First-principles data

[r2SCAN+rVV10] hydroxyl-covered (0001) face of alpha-Al2O3 bearing 15.3 bridged OH groups per square nanometre, surface O atom (bonded to 2 Al, and to Hf of the adsorbate; accepting an H bond from O; 0.1 Å above the adsorbate-free surface's top heavy atom) beside the adsorbed product of the step O-H* + Hf(MeCp)2Me(OMe) → O-Hf(MeCp)2(OMe)* + CH4, adsorbed at an areal density of 0.73/nm² (remark: the product may have lower forms): d_min(O–Al) = 1.81 angstrom, largest bond length d(O–Al) = 1.91 angstrom, surface–adsorbate O–Hf bond length = 2.06 angstrom, H···A contact length of the accepted hydrogen bond (D = O) = 2.23 angstrom